First-principles data

formula  space group  theory  remark  mixing energy relative to SrGe2Br6 and SrGe2Cl6 in the C2/m structure [meV/atom]
SrGe2BrCl5  #8  PET-MAD-S 1.6 (machine-learned potential)  doubtful: it includes the strain energy of another functional's geometry  -12.66